DFT results

r²SCAN+rVV10 run on hexagonal RhBa in No. 194 finished: enthalpy of formation = -0.18 eV atom⁻¹
r²SCAN run on face-centered tetragonal indium metal, isolated La solute atom (remark: it replaces In) finished: impurity solution energy relative to its pure element = -1.92 eV, enthalpy of solution at saturation = 0.56 eV, volume change ΔV = 6.4 Å³ per solute atom